Calculated properties

* MgCaS2 (Cmcm, No. 63): DFT-LDA lowest optical phonon at the zone centre (negative if imaginary) 89.79 cm⁻¹